DFT results

## Na adatom on free-standing O-doped 1H-WS2 monolayer (one upper-face S replaced by O)
r2SCAN+rVV10 results
remark: this method missed its lab check
binding strength at the deepest site, measured from the isolated atom (positive if bound): 1.42 eV
saddle-point energy for permeation relative to the free atom: 7.01 eV
relative energy of the deepest site (zero: Na atom in its bulk): -0.29 eV
transition-state energy for passing through the sheet, relative to bulk Na: 8.14 eV
most favorable site energy, adatom on the perfect sheet as reference: -0.38 eV
transition-state energy for passing through the sheet, relative to an adatom on the pristine sheet: 8.05 eV

## polar orthorhombic (Pca2_1) ZrO2, La on 3.12% of cation sites, Gd on 3.12% of cation sites, compensating O vacancies on 1.56% of O sites, mechanically free, single SQS configuration Zr30LaGdO63, uniform polarization flip, spacer layers turn polar and polar layers turn into spacers
r2SCAN+rVV10 results
remark: this method missed its lab check; real films switch at far lower fields
homogeneous-switching coercive field from the path's steepest slope, forward: 7.7 MV/cm
theoretical intrinsic coercivity from the steepest slope of the polarization-reversal path, backward: 6.6 MV/cm

## Si(001)-(2×1):H surface, apart from the reacting sites, reaction SiH2Cl2(g) → SiH2Cl* + Cl* (dissociative adsorption; SiH2Cl goes to the C atom and Cl to the Si atom) at the two atoms of one dimer (bare Si and bare C), 2.36 nm² simulation cell
ωB97M-V//r2SCAN+rVV10 results
remark: not checked against measurements
pre-reaction adsorption energy, negative when bound: -0.54 eV
ΔE_rxn from the separated reactants to the product: -2.53 eV

## initially bare Si0.5Ge0.5(100), with buckled dimers (p(2×2)), after adsorbing 1.6 Br per nm², reaction HBr(g) → Br(surface) + 1/2 H2(g), in-plane supercell area: 1.23 nm2
HSE06//r2SCAN+rVV10 results
remark: r2SCAN+rVV10 missed its lab check on metals; one random arrangement of the alloy
ΔE_r averaged over coverage from 0 to this value: -1.47 eV